r2SCAN+rVV10 run on polar o-ZrO2 with 12.5% of the cations replaced by Ce, (111) thin film, in-plane biaxial strain -2%, one Zr28Ce4O64 quasirandom supercell, homogeneous ferroelectric switching along the polar/spacer layer-exchange path (remark: this method missed its lab check; real films switch at far lower fields) finished: ideal coercive field from the steepest point of the switching energy profile, forward = 5.3 MV/cm, intrinsic coercive field for backward switching, from the steepest slope of the energy path = 5.3 MV/cm
DFT-PBEsol run on ferroelectric Pca21-phase ZrO2 with uncompensated V_O (1.56% of O sites), (111) film, -2% biaxial strain, Zr32O63 supercell, uniform switching with polar and spacer layers exchanging roles (remark: the same calculation in r2SCAN+rVV10 missed its lab check; real films switch at far lower fields) finished: ideal coercive field from the steepest point of the switching energy profile, forward = 8.3 MV/cm, intrinsic coercive field for backward switching, from the steepest slope of the energy path = 7.0 MV/cm
r2SCAN+rVV10 run on polar o-Hf0.5Zr0.5O2 co-doped on the cation sublattice with Ba (3.12%) and W (3.12%), stress-free boundary conditions, one quasirandom Hf15Zr15BaWO64 simulation cell, whole-cell polarization switching that swaps polar and spacer layers (remark: this method missed its lab check; real films switch at far lower fields) finished: ideal coercive field from the steepest point of the switching energy profile, forward = 9.6 MV/cm, intrinsic coercive field for backward switching, from the steepest slope of the energy path = 9.4 MV/cm
DFT-PBEsol run on magnesium-doped Hf0.75Zr0.25O2 in the polar Pca2_1 phase, Mg on 3.12% of cation sites with compensating V_O on 1.56% of O sites, stress-free boundary conditions, one quasirandom Hf23Zr8MgO63 simulation cell, whole-cell polarization switching that swaps polar and spacer layers (remark: the same calculation in r2SCAN+rVV10 missed its lab check; another path to the same state is lower; real films switch at far lower fields) finished: ideal coercive field from the steepest point of the switching energy profile, forward = 17.2 MV/cm, intrinsic coercive field for backward switching, from the steepest slope of the energy path = 14.7 MV/cm
r2SCAN+rVV10 run on wurtzite AlN with 4.17% Zn on the cation sublattice and 4.17% O on the anion sublattice, σ = 0, Al46Zn2N46O2 SQS (one configuration), homogeneous P reversal, wurtzite → h-BN-like → inverted wurtzite (remark: this method missed its lab check; real films switch at far lower fields) finished: ideal coercive field from the steepest point of the switching energy profile, forward = 31.3 MV/cm, intrinsic coercive field for backward switching, from the steepest slope of the energy path = 31.4 MV/cm
DFT-PBEsol run on lutetium-doped Hf0.5Zr0.5O2 in the polar Pca2_1 phase, Lu on 6.25% of cation sites with compensating V_O on 1.56% of O sites, (001) film, 0% biaxial strain, Hf15Zr15Lu2O63 SQS cell, homogeneous polarization switching via the tetragonal phase (remark: the same calculation in r2SCAN+rVV10 missed its lab check; real films switch at far lower fields) finished: ideal coercive field from the steepest point of the switching energy profile, forward = 11.1 MV/cm, intrinsic coercive field for backward switching, from the steepest slope of the energy path = 9.1 MV/cm
DFT-PBEsol run on Gd-substituted wurtzite GaN (33.3% cation-site substitution), (0001) layer under equibiaxial strain of -1%, one Ga32Gd16N48 special quasi-random cell, domain-wall-free polarity inversion through the h-BN-like layered structure (remark: the same calculation in r2SCAN+rVV10 missed its lab check; real films switch at far lower fields) finished: ideal coercive field from the steepest point of the switching energy profile, forward = 30.9 MV/cm, intrinsic coercive field for backward switching, from the steepest slope of the energy path = 32.8 MV/cm
DFT-PBEsol run on wurtzite AlN with Li on 12.5% of the cation sites and Hf on 25% of the cation sites, stress-free, one quasi-random Al30Hf12Li6N48 cell, uniform polarization reversal through the layered hexagonal structure (remark: the same calculation in r2SCAN+rVV10 missed its lab check; real films switch at far lower fields) finished: ideal coercive field from the steepest point of the switching energy profile, forward = 3.0 MV/cm, intrinsic coercive field for backward switching, from the steepest slope of the energy path = 4.4 MV/cm
DFT (LDA) run on wurtzite GaN with Li on 8.33% of the cation sites and Zr on 16.7% of the cation sites, stress-free, one quasi-random Ga36Zr8Li4N48 cell, uniform polarization reversal through the layered hexagonal structure (remark: the same calculation in r2SCAN+rVV10 missed its lab check; real films switch at far lower fields) finished: ideal coercive field from the steepest point of the switching energy profile, forward = 21.7 MV/cm, intrinsic coercive field for backward switching, from the steepest slope of the energy path = 23.9 MV/cm
r2SCAN+rVV10 run on zinc-doped Hf0.5Zr0.5O2 in the polar Pca2_1 phase, Zn on 3.12% of cation sites with compensating V_O on 1.56% of O sites, (111) film, +2% biaxial strain, Zr16Hf15ZnO63 SQS cell, homogeneous polarization switching via Pbcm with O crossing the cation planes (remark: this method missed its lab check; real films switch at far lower fields) finished: ideal coercive field from the steepest point of the switching energy profile, forward = 16.3 MV/cm, intrinsic coercive field for backward switching, from the steepest slope of the energy path = 15.5 MV/cm
r2SCAN+rVV10 run on wurtzite GaN with Sr on 12.5% of the cation sites and Ge on 12.5% of the cation sites, stress-free, one quasi-random Ga36Sr6Ge6N48 cell, uniform polarization reversal through the layered hexagonal structure (remark: this method missed its lab check; real films switch at far lower fields) finished: ideal coercive field from the steepest point of the switching energy profile, forward = 44.2 MV/cm, intrinsic coercive field for backward switching, from the steepest slope of the energy path = 44.6 MV/cm
DFT (LDA) run on polar orthorhombic (Pca21) Hf0.5Zr0.5O2 with uncompensated vacancies on 3.12% of the O sites, (111) film at 0% biaxial strain, one quasi-random Hf16Zr16O62 cell, uniform polarization reversal with the polar and spacer layers swapping roles (remark: the same calculation in r2SCAN+rVV10 missed its lab check; real films switch at far lower fields) finished: ideal coercive field from the steepest point of the switching energy profile, forward = 15.6 MV/cm, intrinsic coercive field for backward switching, from the steepest slope of the energy path = 11.4 MV/cm